{"formula": "InGa2P2Sb", "sg": "Imm2, No. 44", "case": "+1% biaxial strain in the (010) plane", "xc": "PET-OMAD-S (machine-learned potential)", "E_strained − E_unstrained [meV per atom]": 1.684, "mean in-plane normal stress in the tension-positive convention [GPa]": 1.114}
{"formula": "SrCaNi8Sn4", "sg": "I422, No. 97", "case": "+2.4% biaxial strain in the (110) plane", "xc": "PET-OMat-S (machine-learned potential)", "E_strained − E_unstrained [meV per atom]": 5.957, "mean in-plane normal stress in the tension-positive convention [GPa]": 2.410}